According to r²SCAN+rVV10, NaTlS3 (space group Cm) has a heat of formation of -0.52 eV/atom.